Calculated properties

| crystal | space group | system | method | result |
|---|---|---|---|---|
| trigonal Hg5ZnS2Te4 | P3m1, No. 156 | on the lattice of CdHg5S2Te4 | PBEsol | K_0 39 GPa |
| cubic caesium lead chloride | - | +3% uniaxial strain along [110], other dimensions held | LDA | strain energy per atom 4.006 meV per atom; σ (uniaxial, tension positive) 1.250 GPa |
| monoclinic In2LiTe3I | Cm, No. 8 | - | HSE06 | formation energy per atom -0.69 eV atom⁻¹ |
| epsilon-tellurium(IV) iodide | - | - | PBE0@PBE | calculated energy gap 3.05 eV |
| trigonal PoBiBr | P3m1, No. 156 | +1% uniaxial strain along [11-20] | optB88-vdW | CBM effective mass 0.13 m_e |
| hexagonal ScHf2N | P63/mmc, No. 194 | - | MACE-MPA-0 (machine-learned potential) | G_H 70.22 GPa; E_VRH 176.3 GPa; elastic stiffness c11 254.0 GPa; elastic stiffness c12 79.63 GPa; elastic stiffness c13 52.55 GPa; elastic stiffness c33 211.5 GPa |
| tetragonal GaMoNb4 | P4/mcc, No. 124 | - | HSE06 | lowest zone-center optical phonon frequency (negative if imaginary) -72.37 cm-1 |
| orthorhombic MoAlN2 | Pmma, No. 51 | on the lattice of VMoN2 | SCAN | density of states N(E) averaged over approximately E_F ± 0.2 eV 0.359 states/eV per atom |
| FeCo3 | Pmmn | - | PBEsol | net spin moment 0.99 Bohr magnetons per atom |
| tetragonal CdPb4S4Te | I4/m, No. 87 | - | HSE06 | lattice parameter a 9.524 Å; cell length c 5.982 Å; density 7.327 g/cm³; average distance from each atom to its closest neighbor 2.798 Å; min. Pb–1NN distance 2.772 Å; largest Pb–ligand distance in the first coordination shell 3.343 Å |
| rhombohedral PtSn3S7Te | R3m, No. 160 | +3% uniaxial strain along [0001], other dimensions held | HSE06 | calculated energy gap 1.25 eV |
| hexagonal MoClI3 | P63mc, No. 186 | - | r2SCAN | maximum spin magnetic moment on a single atom 1.618 Bohr magnetons |